Computed values

Calculations on W2Mo2P5As3 (Cm, #8) (at 3 GPa) with MS1 yield a density of states within about 0.4 eV of the Fermi level of 0.193 states/eV per atom. Calculations on MoSn3Se8 (P3m1, #156) with rev-vdW-DF2 (remark: doubtful: the average over energy may be far from the value at the Fermi level itself, and can even change the other way) yield a density of states within about 0.4 eV of the Fermi level of 0.348 states/eV per atom. With r²SCAN, we obtain for HfTiAu8Zn6 (Cmmm) (+1.2% uniaxial strain along [100]) a density of states within about 0.4 eV of the Fermi level of 0.420 states/eV per atom, an energy relative to the unstrained cell of 0.437 meV/atom and a uniaxial stress, positive in tension of 0.713 GPa. With r²SCAN, we obtain for Ti5Ni3Pd3Al (Imm2, #44) (at 6 GPa) a density of states within about 0.4 eV of the Fermi level of 1.007 states/eV per atom.